Calculated properties

* Bi2Te3 (0001)/NaYS2 (0001): r²SCAN+rVV10 work of separation 0.290 J/m², shortest distance across 3.29 Å, interface dipole 1.43 eV
* Pd7Se2 (100)/Pt (111), coincidence cell 2: r²SCAN+rVV10 work of separation 2.88 J/m², shortest distance across 2.62 Å, contact potential -0.693 eV
* F-43m CdSe(110) on Ia-3d Gd3Ga5O12(110): r²SCAN+rVV10 work of separation 1.27 J/m², shortest distance across 2.18 Å, interface dipole 1.62 eV
* Sr2PdO3 (001)/CuGaSe2 (110): r²SCAN+rVV10 work of separation 0.599 J/m², shortest distance across 1.84 Å, interface dipole -1.86 eV
* P6/mmm YCu5(0001) on Cmcm HfSi2(010): r²SCAN+rVV10 work of separation 3.61 J/m², shortest distance across 2.35 Å, contact potential -1.30 eV
* Pt (100)/MnBi (10-10): r²SCAN+rVV10 work of separation 2.84 J/m², shortest distance across 2.51 Å, contact potential 1.40 eV
* ZnSiN2 (010)/Ca2Ge (001): r²SCAN+rVV10 work of separation 1.65 J/m², shortest distance across 1.94 Å, interface dipole 1.74 eV
* Pnnm Pd2B(101) on P-3m1 Ba5Ta4O15(0001): r²SCAN+rVV10 (remark: this method failed a lab check: work of separation) work of separation 0.852 J/m²
* monoclinic MoO2 (10-1)/NiSi2 (111): r²SCAN+rVV10 work of separation 1.58 J/m², shortest distance across 1.66 Å, contact potential 0.112 eV
* NaI (100)/CaTe (100): r²SCAN+rVV10 work of separation 0.589 J/m², shortest distance across 3.13 Å, interface dipole -0.446 eV
* RuP2 (010)/Mg4Ta2O9 (0001): r²SCAN+rVV10 work of separation 0.502 J/m², shortest distance across 2.73 Å, interface dipole 0.185 eV
* TiN (100)/rhombohedral LaAlO3 (11-20): r²SCAN+rVV10 (remark: this method failed a lab check: work of separation) work of separation 1.30 J/m²